DFT results

HSE06 on r²SCAN geometries predicts that a Ga atom (bonded to 5 O; 2.40 Å from the defect) at an O vacancy (charge +2; the missing O was bonded to 2 In and 1 Ga; nearest metals Ga at 2.4 Å, In at 2.6 Å, Ga at 3.2 Å, In at 3.3 Å and Zn at 3.4 Å) in amorphous mixed oxide of indium, gallium and zinc in the atomic proportions 3:1:2 (remark: such values missed their lab check; a learned potential made the glass) has a C_Q(⁷¹Ga) of -15.2 MHz.
HSE06 on r²SCAN geometries predicts that a Ga atom (bonded to 4 O; 2.87 Å from the defect) at interstitial H (charge -1; as H on metal; nearest metals Ga at 1.6 Å, Zn at 1.8 Å, Zn at 2.8 Å, Ga at 2.9 Å and Ga at 2.9 Å) in amorphous Ga-Zn oxide (Ga:Zn = 1:2) (remark: such values missed their lab check; a learned potential made the glass; usually not the lowest form at this charge) has a C_Q(⁷¹Ga) of 20.3 MHz.
HSE06 on r²SCAN geometries gives a Ga atom (bonded to 4 O; 3.03 Å from the defect) at interstitial H (charge +1; as a hydroxyl; nearest metals Ga at 2.3 Å, Ga at 2.4 Å, In at 2.6 Å, Ga at 3.0 Å and Ga at 3.0 Å) in InGaZnO$_{4}$ quenched into the amorphous state at 3 K ps⁻¹ (remark: such values missed their lab check; a learned potential made the glass) a C_Q(⁷¹Ga) of -12.3 MHz.
LAK on r²SCAN geometries gives a Ga atom (bonded to 4 O; 3.50 Å from the defect) at interstitial H (charge -1; as a hydroxyl; nearest metals Ga at 2.4 Å, Ga at 2.4 Å, Ga at 2.8 Å, Ga at 3.2 Å and Ga at 3.4 Å) in amorphous Ga$_{2}$O$_{3}$ (a-Ga$_{2}$O$_{3}$) (remark: such values missed their lab check; a learned potential made the glass; metals trap two of the electrons, and in HSE06 such forms are almost never as stable as charge +1; includes a lasting rearrangement of the glass) a C_Q(⁷¹Ga) of 15.7 MHz.